First-principles data

[HSEsol] AlNb2Ru3 (space group No. 123): volume per atom = 14.5 Å³ per atom
[HSE06] YCu4Zn2 (space group I4/mmm), +1.5% biaxial strain in the (001) plane: calculated Eg = 0.00 eV
[r²SCAN] ordered In0.5Al0.5N (space group No. 160), (10-10) in-plane biaxial strain of +0.8%: lattice parameter a = 3.294 Å, lattice parameter c = 16.56 Å, calculated density = 5.401 g/cc, nearest-neighbor distance averaged over all atoms = 1.954 Å, minimum distance from N to its nearest neighbors = 1.863 Å, distance from N to its farthest first-shell neighbor = 2.194 Å
[PET-OMAD-S (machine-learned potential)] HfSH2 (space group No. 160): volume per atom = 10.6 Å³ per atom
[PET-MAD-S 1.6 (machine-learned potential)] ordered Li0.25Na0.75I (space group No. 121): E_form = -1.52 eV per atom
[HSE06] Rb2NaP (space group No. 194): calculated smallest valence-to-conduction band gap at the same k-point = 0.829 eV
[HSE06] SrHfPd2 (space group No. 123): min. optical phonon freq. at Γ (imag. as negative) = 57.46 1/cm
[PET-OMat-S (machine-learned potential)] ordered Zr0.5Ti1.5N (space group No. 74), at 8 gigapascals: min. optical phonon freq. at Γ (imag. as negative) = -147.0 1/cm
[rMS-RPBEl] ZnSc4Zr (space group No. 123): mean density of states in a window of roughly ±0.2 eV centred on EF = 1.144 states/eV per atom
[LDA] ordered Sr0.5Ca0.5O (space group No. 62): volume per atom = 15.0 Å³ per atom
[r²SCAN] LaAgCdSb2 (space group No. 156) (remark: without LO-TO splitting): top zone-centre optical mode = 143 1/cm
[PBEsol] CsZnAs (space group P63/mmc): volume per atom = 29.9 Å³ per atom